Computed values

Formula  Symmetry  Case  Theory  Result
Ba2CaF6  P-62m  -  r2SCAN  formation enthalpy -4.1 eV atom⁻¹
NH4InBr2  F-43m  -  HSE06  calculated minimum direct energy gap 4.08 eV
inverse perovskite LiBaH$_3$  -  -  r2SCAN+rVV10  cell volume per atom 13 Å3/atom
KCuF2  I-42m  -  r2SCAN  magnetic moment 0.0 μ_B/atom
Zr$_3$Nb$_2$Si$_3$C  P6$_3$/mcm  -  PBEsol, at 300 K with vibrations  vibrationally corrected PBEsol equilibrium volume at room temperature 15.81 Å3/atom
InHI$_2$  Immm  -  r2SCAN  ρ 5.01 g/cm^3; energy relative to competing phases 139 meV atom⁻¹; E$_{coh}$ 2.14 eV atom⁻¹
La$_3$RhIn$_5$  P$\bar{6}$2m  -  PBEsol  intrinsic resistivity at 300 K 84 μΩ-cm
CsRbAu$_2$H$_4$  R$\bar{3}$m  -  r2SCAN  ρ 4.76 g/cm^3; energy relative to competing phases 32 meV atom⁻¹; E$_{coh}$ 2.48 eV atom⁻¹
Ti2O3F  Amm2  -  r2SCAN+rVV10, for the best-conducting or the mean polarisation  lowest plasmon energy ħω_p (highest-conductivity or averaged polarization) 1.49 eV
NbMnGe  Pnma  -  r2SCAN  √⟨v_F²⟩ 2.77 10⁵ m/s; ω$_p$↑² − ω$_p$↓² (↑ majority spin, ↓ minority spin) -0.8 eV²
KCu6Se6  Fmmm  wavelength: 633, thickness: 10  r2SCAN, for the best-conducting or the mean polarisation  lowest plasmon energy ħω_p (highest-conductivity or averaged polarization) 1.92 eV
Na$_4$BaBi$_2$  R$\bar{3}$m  -  r2SCAN  formation enthalpy -0.7 eV atom⁻¹
Ba$_2$Mg$_4$Cu$_{11}$  P$\bar{3}$m1  -  r2SCAN  formation enthalpy -0.1 eV atom⁻¹
BaRhSb2  Cmcm  -  PBEsol with the coupling to phonons  Sommerfeld coefficient 6.27 mJ/(mol K²)
K$_2$AuAs  Cmcm  -  HSE06  magnetic moment 0.0 μ_B/atom
Ba$_2$SiTe$_4$  P2$_1$/m  -  r2SCAN+rVV10  pressure coefficient of the mean refractive index 55.46 10⁻³ per GPa; largest stress-optical coefficient 50.3 per TPa; maximum acousto-optical figure of merit n⁶p²/(ρv³) for longitudinal sound waves 188.16 10⁻¹⁵ s³/kg; maximum Brillouin figure of merit n⁷p²/(ρv) 2498.4 10⁻⁹ m² s/kg
CaPdN  P4/mmm  -  r2SCAN+rVV10  spin polarization P of the electric current (P < 0 for minority spin) 0.0 %; √⟨v_F²⟩ 2.53 10⁵ m/s; lowest intraband plasma frequency over all polarization directions 2.29 eV; resistivity–MFP product 24.5 10⁻¹⁶ Ω m²; ρ × λ (best axis) 23.2 10⁻¹⁶ Ω m²; (ρλ)_max (worst axis) 25.3 10⁻¹⁶ Ω m²
AgHgSBr  Pmma  -  r2SCAN+D4  electron DOS mass 0.34 m_e; minimum interband spacing to the next-higher band over near-edge electron states 0.92 eV; electron effective mass in the lightest direction 0.27 m_e; m*$_e$ along the heaviest axis 0.45 m_e; CB to CB+1 separation ΔE at the CBM k-point 0.98 eV; valence-band DOS effective mass 4.09 m_e
La$_3$AcSb$_2$  P$\bar{4}$m2  -  PBEsol  magnetic moment 0.0 μ_B/atom
ScNbO$_4$  I4$_1$md  -  PBEsol  magnetic moment 0.0 μ_B/atom
LiRuGa$_2$  Fm$\bar{3}$m  -  isotropic Eliashberg theory in PBEsol  superconducting critical temperature T$_c$ from the isotropic Eliashberg equations 2.8 K
V$_7$Pt  I4/mmm  -  r2SCAN  spin polarization P of the electric current (P < 0 for minority spin) 0.0 %
HfAu$_2$Zn  Fm$\bar{3}$m  -  r2SCAN  cell volume per atom 17 Å3/atom
Co8S9Cl60  P2  -  r2SCAN  ρ 2.57 g/cm^3; energy relative to competing phases 45 meV atom⁻¹; E$_{coh}$ 2.32 eV atom⁻¹
Bi$_2$GeO$_5$  Cmc2$_1$  -  r2SCAN  m$_e$* 0.56 m_e
CsScTe3  P21/c  -  r2SCAN  ρ 4.68 g/cm^3; energy relative to competing phases 20 meV atom⁻¹; E$_{coh}$ 3.49 eV atom⁻¹
LiRaF$_3$  Pm$\bar{3}$m  -  r2SCAN  optical dielectric constant 2.55; lowest optical phonon frequency at Γ 134 cm⁻¹; highest optical phonon frequency for q → 0 including the nonanalytic term 467 cm⁻¹
Mg$_3$Cu$_2$Sn$_3$  P3m1  -  r2SCAN  magnetic moment 0.0 μ_B/atom
Y3Co  Pnma  -  r2SCAN  largest local moment 0.98 Bohr magnetons; magnetization 0.00 T; abs((N_↑ − N_↓)/(N_↑ + N_↓)) at E$_F$ 0.0 %; E(lowest non-FM order) − E(FM) -19 meV per magnetic atom
Ca2GeS4  Pnma  -  r2SCAN+rVV10  magnetic moment 0.0 μ_B/atom
IrSnAs  Pmn2$_1$  -  r2SCAN  formation enthalpy -0.3 eV atom⁻¹
ThFeP2  P4/nmm  -  r2SCAN  magnetic moment 0.0 μ_B/atom